Within scalar-relativistic r2SCAN, an isolated system of one neutral calcium atom and one neutral bismuth atom (lowest state found, E_int/V_nn, with V_nn the nuclear repulsion energy) (remark: not checked against measurements; lacks spin-orbit coupling, which matters here) is found to have a φ(r = 1.8 Å) of 0.000762, a φ(r = 2 Å) of 0.000362, a φ(r = 2.2 Å) of 0.000134, a φ(r = 2.4 Å) of -2.92e-06 and a φ(r = 2.6 Å) of -9.5e-05.
Within HISS, an O vacancy with 2 N in place of 2 O beside it near the interface of amorphous Al2O3 on amorphous InGaZnO4 (0.2 Å into the amorphous InGaZnO4 from interface 1) (remark: one site in one model; one charge is only metastable; the same calculation in HSE06 missed its lab check) is found to have a thermodynamic charge-state transition energy (0/-1) measured from the valence band top of amorphous InGaZnO4 of 4.52 eV, a thermodynamic charge-state transition energy (0/-2) measured from the valence band top of amorphous InGaZnO4 of 4.09 eV and a thermodynamic charge-state transition energy (-1/-2) measured from the valence band top of amorphous InGaZnO4 of 3.67 eV.
Within harmonic transition-state theory on r2SCAN+rVV10//rev-vdW-DF2, CH2N* dissociation to HCN* + H* on the CoAl(110) surface exposing both Al and Co (remark: the same calculation in rev-vdW-DF2 missed its lab check on barriers; the energy of spin polarization is rev-vdW-DF2's; the slab's lower magnetic state isn't used) is found to have a log₁₀ of the forward rate constant k_f (s⁻¹) at 200 °C of 5.7, a log₁₀ of the forward rate constant k_f (s⁻¹) at 300 °C of 7.1, a log₁₀ of the forward rate constant k_f (s⁻¹) at 400 °C of 8.0 and a log10 of the reverse rate constant in s⁻¹ at 300 °C, per site at unit coverages of 0.7.
a 4-layer stack of MoS2 in AbA BcB AbA BcB stacking (sites lettered from the bottom, anions in capitals, doped by two symmetric gates, carriers at 300 K, atoms held fixed) was studied in DFT-LDA (remark: not checked against measurements), where its proportion of carriers residing in layer 3 from the bottom for a total sheet hole density of 1×10¹³ cm⁻² equals 0.35, its proportion of carriers residing in layer 4 from the bottom for a total sheet hole density of 1×10¹³ cm⁻² equals 0.11, its proportion of carriers residing in layer 1 from the bottom for a total sheet hole density of 0.3×10¹³ cm⁻² equals 0.11, its proportion of carriers residing in layer 2 from the bottom for a total sheet hole density of 0.3×10¹³ cm⁻² equals 0.44, its proportion of carriers residing in layer 3 from the bottom for a total sheet hole density of 0.3×10¹³ cm⁻² equals 0.36 and its proportion of carriers residing in layer 4 from the bottom for a total sheet hole density of 0.3×10¹³ cm⁻² equals 0.10.
Within optB88-vdW//rev-vdW-DF2, Rh(chd) adsorbed on Rh(111) (chd: 1,3-cyclohexadiene) (remark: the same calculation in rev-vdW-DF2 missed its lab check) is found to have a formation energy (reference species: Rh(s), CH4(g), H2(g)) of 5.49 eV.
Within r2SCAN meta-GGA, Mg and Sn co-doped wurtzite AlN (12.5% and 12.5% of cation sites, respectively) (0 GPa, one Al36Mg6Sn6N48 quasirandom supercell, lowest of the unconstrained ferroelectric switching paths found, 48 formula units) (remark: not checked against measurements) is found to have a ferroelectric switching energy barrier of 72.0 meV per formula unit.
Within r2SCAN+rVV10 with HSE06 band edges, Er on Sn's site in α-SnO (remark: a further charge may be stable; this method missed its lab check) is found to have a highest stable charge q of 1 e and a lowest charge state that is stable of 0.00 e.
Within PBEsol (partly with r2SCAN force constants) + T-matrix and Boltzmann transport, Y_Hf in monoclinic HfO2 (-1 charge state, 1 × 10²⁰ defects per cm³, excluding scattering by free carriers, isotropic average) (remark: the same calculation in r2SCAN missed its lab check on dopants that give free carriers; the host's anharmonic force constants fit less well than usual) is found to have a LTC at 300 K with the defect modelled solely by its mass difference ΔM of 12.7 W/m-K.
The reaction O-[C5H13O2Si]* + MoO2Cl2 → O-MoOCl2(O[C5H13O2Si])* at a full inhibitor layer of trimethoxy(propyl)silane (bound by Si(nPr)(OMe)3 + H* → SiC5H13O2* + CH4O; 1.6 per nm²) on a-Ta2O5 with a surface OH coverage of 4.7 per nm² (A = 1.27 nm², P = 10 Pa) was studied in transition-state theory on HSE06-D3(BJ)//r2SCAN+rVV10 (remark: not checked against measurements; one patch of a glass that a learned potential made; the slab has a lower form; with estimated vibrations), where its log10[k(400 °C)/s⁻¹] for the adsorbed precursor state reacting equals 1.7.
the reaction Ti(Cp)* + H* → Ti* + CpH* on Al-terminated Al3Ti(110) was studied in harmonic transition-state theory on rev-vdW-DF2 (remark: this method missed its lab check on barriers; the saddle is only one stage's, and another may be higher; DFT didn't follow the whole path), where its log10 of the forward rate coefficient in s⁻¹ per surface site at 200 °C, for unit coverages of the reactants equals -18.7, its log10 of the forward rate coefficient in s⁻¹ per surface site at 300 °C, for unit coverages of the reactants equals -13.3, its log10 of the forward rate coefficient in s⁻¹ per surface site at 400 °C, for unit coverages of the reactants equals -9.5 and its log10 of the reverse rate constant in s⁻¹ at 300 °C, per site at unit coverages equals 6.5.
The reaction SiHMe3 → SiMe3* + H* (dissociative adsorption) on clean Mo(110) (surface supercell of 1.12 nm²) was studied in rev-vdW-DF2//r2SCAN+rVV10 (remark: not checked against measurements), where its reaction energy ΔE, separated reactants → product equals -1.86 eV.
the aqueous conversion of [Ni(C2H6NO)(H2O)4]⁺ (octahedral, triplet, ligand bound by 1 alcohol O and 1 amine N) to [Ni(C2H7NO)(OH)(H2O)3]⁺ (octahedral, triplet, ligand bound by 1 alcohol OH and 1 amine N, protonated at coordinated alcohol O) (balanced by liquid water; ligand, in any protonation state: ethanolamine) was studied in ωB97M-V/SMD//B3LYP-D4 with no outer waters (remark: not checked against measurements), where its standard ΔG at 25 °C equals 5.9 kJ mol⁻¹.
C_i in hexagonal La2O3 was studied in HSE06 hybrid DFT, where its minimum C–O interatomic distance in charge state +4 equals 1.28 Å, its minimum C–O interatomic distance in charge state +2 equals 1.27 Å, its minimum C–O interatomic distance in charge state 0 equals 1.30 Å, its minimum C–O interatomic distance in charge state -1 equals 1.36 Å and its minimum C–O interatomic distance in charge state -2 equals 1.39 Å.
An O atom (bonded to 2 Ga and 1 Zn; 3.65 Å from the defect) at interstitial H (charge -1; as a hydroxyl; nearest metals Ga at 2.4 Å, Ga at 2.5 Å, Ga at 2.5 Å, Ga at 2.7 Å and In at 3.3 Å) in amorphous multicomponent oxide with In, Ga and Zn cations in a mole ratio of 1:3:2 was studied in LAK on r2SCAN geometries (remark: such values missed their lab check; a learned potential made the glass; it may ionize in a larger cell; metals trap two of the electrons, and in HSE06 such forms are almost never as stable as charge +1), where its nuclear quadrupole coupling constant C_Q of ¹⁷O equals 3.62 MHz.
the gas-phase reaction AsH2(NEtMe) → AsH3 + MeN=CHMe was studied in transition-state theory on PBE0-D3(BJ)//ωB97M-V (remark: not checked against measurements), where its log10 k∞ (s⁻¹) at 200 °C equals -14.4, its log10 k∞ (s⁻¹) at 300 °C equals -9.6 and its log10 k∞ (s⁻¹) at 400 °C equals -6.1.
The initial uptake of bis(cyclopentadienyl)ruthenium after the inhibitor trimethoxy(propyl)silane (100 Pa; a full layer wherever it stays) on bare TiN(100) versus amorphous SiO2 with 4.1 OH per nm² (precursor pressure of 10 Pa) was studied in transition-state theory on optB88-vdW//r2SCAN+rVV10 (no better than guessing on published processes) (remark: r2SCAN+rVV10 missed its lab check on sticking probabilities; first steps on ideal surfaces, not a film's selectivity; one patch of a glass that a learned potential made; the slab has a lower form; this approach missed its lab check on selectivity; uptake on TiN(100) may be too high), where its log₁₀ of the uptake-rate ratio of TiN(100) to SiO2 at 150 °C equals -7.6.